Simulation summary

| formula | system | method | remark | result |
|---|---|---|---|---|
| baddeleyite-type HfO₂ | Ca–vacancy defect pair (Ca_Hf–V_O), ground-state configuration in each charge state | r²SCAN | the supercell may bias an open shell's anisotropy; not checked against measurements | lowest diagonal component of the elastic dipole tensor in its principal axes, for charge state -1 and a Fermi level at the valence band edge (positive if it swells the crystal) 4.3 eV; intermediate principal value of the elastic dipole tensor (positive = expansive) for charge state -1, Fermi level at the VBM 5.9 eV; P_max(q = -1, EF = E_VBM), largest eigenvalue of the elastic dipole tensor (positive = expansion) 11.3 eV |
| 3C-GaP | Si–Si defect pair (Si_Ga–Si_Ga), ground-state configuration in each charge state | HSE | the pair may not be bound; not checked against measurements | lowest diagonal component of the elastic dipole tensor in its principal axes, for charge state +2 and a Fermi level at the valence band edge (positive if it swells the crystal) -3.2 eV; intermediate principal value of the elastic dipole tensor (positive = expansive) for charge state +2, Fermi level at the VBM -3.0 eV; P_max(q = +2, EF = E_VBM), largest eigenvalue of the elastic dipole tensor (positive = expansion) -2.7 eV |
| m-O₂Zr | La–Ta defect pair (La_Zr–Ta_Zr), ground-state configuration in each charge state | DD-r²SCAN | not checked against measurements | minimum principal component of the elastic dipole tensor for q = 0 (positive = expansive) 6.2 eV; middle principal value of the elastic dipole tensor Pij at q = 0 (positive = expands the crystal) 13.6 eV; largest principal value of the elastic dipole tensor in charge state 0 (positive for lattice expansion) 17.0 eV |
| rutile GeO₂ | Pt substituting for Ge (Pt_Ge), ground-state configuration in each charge state | r²SCAN | not checked against measurements | minimum principal component of the elastic dipole tensor for q = 0 (positive = expansive) 5.7 eV; middle principal value of the elastic dipole tensor Pij at q = 0 (positive = expands the crystal) 7.3 eV; largest principal value of the elastic dipole tensor in charge state 0 (positive for lattice expansion) 13.6 eV |